DFT results

rhombohedral Rh4As4TeSe3 [R3] was studied in DFT (PBEsol), where its harmonic mean of the directional hole effective masses equals 0.327 m_e, its Hill shear modulus equals 85.77 GPa, its Young's modulus (Voigt–Reuss–Hill average) equals 215.4 GPa, its maximum zone-centre vibrational frequency of the computational cell equals 282.5 1/cm, its energy relative to the composition-weighted average of RhAsTe and RhAsSe in their P213 forms equals 18.56 meV atom⁻¹ and its ν_VRH equals 0.256.
Within DFT (LDA), cubic magnesium silicide(111) (11.0 Å thin film) is found to have an ionization energy of 3.5 eV.
A neutral Pt-on-Pd antisite (Pt_Pd) (14-fold site) in monoclinic Pd8Pt4Ba [C2/m] (26-atom supercell) was studied in DFT (r2SCAN), where its mean outward NN displacement Δr around the defect equals -0.002 Å and its max. displacement of host atoms equals 0.030 Å.
Within hybrid DFT (HSE06), P substituting for N (site 6 of 7) in Nb2Mo6CN7 [P3m1] (3.57% P) (remark: doubtful: the cells may differ in a second way, such as a distortion that only some of them made, so their differences needn't come from the stated change) is found to have an electronic density of states near the Fermi level (within about 0.4 eV) of 0.238 states/eV per atom.
A neutral Al-on-Ga antisite (Al_Ga) (site 4 of 5) in monoclinic AlGa5Sb6 [Pm] (24-atom supercell) was studied in hybrid DFT (HSE06), where its calculated widest DOS gap near the Fermi level EF equals 1.003 eV and its calculated energy of the lowest unoccupied state relative to the highest occupied state equals 1.003 eV.
A sheet of ZrTi3Te8 was studied in hybrid DFT (HSE06) (remark: doubtful), where its calculated widest DOS gap near the Fermi level EF equals 0.212 eV and its calculated energy of the lowest unoccupied state relative to the highest occupied state equals 0.212 eV.
Within r2SCAN+rVV10, Pd substituting for Mo in 2H-MoSe2 [P63/mmc] (1 in 8) (remark: doubtful: it includes the strain energy of another functional's geometry) is found to have a substitution energy E_sub of 3.7 eV.
Within WC, A15 AlMo3 is found to have an electronic density of states near the Fermi level (within about 0.4 eV) of 0.456 states/eV per atom.
Si substituting for Ga (Si_Ga) (site 3 of 3) in monoclinic Ga6Cu6Y [C2/m] (1 in every 12 substituted) was studied in DFT (r2SCAN), where its electronic density of states near the Fermi level (within about 0.4 eV) equals 0.239 states/eV per atom.
rhombohedral Bi2AsS(11-20) [R-3m] (8.0 Å thin film) was studied in hybrid DFT (HSE06) (remark: doubtful: it includes the strain energy of another functional's geometry), where its E_surf equals 0.2 J/m2.
Within DFT (r2SCAN), C substituting for N (site 2 of 6) in ZrTiN2 [P3m1] (5.56% C) is found to have an electronic density of states near the Fermi level (within about 0.4 eV) of 0.350 states/eV per atom.
Within HSEsol, rhombohedral Ge4S2SeTe(11-20) [R3m] (7.8 Å thin film) is found to have an ionization energy of 5.3 eV.